alpha-manganese sulfate / r2SCAN+U / density 3.44 g/cm³ / energy above competing phases -130 meV/atom [experiment: density = 3.46 g/cm³ (α, X-ray density, from lattice constants)]
Ba₂Zr₇O₁₆ in R3̄, No. 148 / r²SCAN / density 5.89 g/cm³ / energy above competing phases 34 meV/atom / cohesive energy 7.22 eV/atom
Cs₂HgSiSe₄ in Fddd, No. 70 / r²SCAN / density 4.62 g/cm³ / energy above competing phases 36 meV/atom / cohesive energy 3.00 eV/atom
AgAl₃ in Pm3̄m, No. 221 / r²SCAN / density 4.75 g/cm³ / energy above competing phases 96 meV/atom / cohesive energy 3.34 eV/atom / states at Fermi level 0.32 per eV per atom
Zr₂CBr₂ MXene / r2SCAN+D4 / density 5.79 g/cm³ / energy above competing phases -98 meV/atom / states at Fermi level 0.22 per eV per atom
Cs₃Cu₅O₄ in C2/m, No. 12 / r2SCAN+U / density 4.52 g/cm³ / energy above competing phases 103 meV/atom
Nb7Bi in P4/nmm / r²SCAN / density 9.01 g/cm³ / energy above competing phases 24 meV/atom / cohesive energy 5.92 eV/atom / states at Fermi level 1.15 per eV per atom
ThSc₃Ru₄ in R3̄m, No. 166 / r²SCAN / density 9.10 g/cm³ / energy above competing phases -23 meV/atom / cohesive energy 6.02 eV/atom / states at Fermi level 0.41 per eV per atom
Gd₆BeI₁₂ in R3̄, No. 148 / r²SCAN / density 5.41 g/cm³ / energy above competing phases 80 meV/atom / cohesive energy 3.63 eV/atom
AgAuS₂ in C2/m, No. 12 / optB86b-vdW / density 7.55 g/cm³ / energy above competing phases -4 meV/atom / states at Fermi level 0.12 per eV per atom
V₂P₂O₇ in P2₁/c, No. 14 / r2SCAN+U / density 3.62 g/cm³ / energy above competing phases 32 meV/atom
Dy₂MgGe₂ in P4/mbm, No. 127 / r²SCAN / density 7.42 g/cm³ / energy above competing phases -28 meV/atom / states at Fermi level 0.26 per eV per atom